Computed values

Ca3La3CdPb (R-3m) by SevenNet-l3i5 (machine-learned potential) (remark: doubtful: the cell and its end members may not have kept one structure) → excess enthalpy over a mechanical mixture of R-3m Ca3La3Pb2 and R-3m Ca3La3Cd2 -4.274 meV per atom